DFT results

MgCd2Zn2O5 (space group C2); HSE06; median energy of the optical transitions: 8.293 eV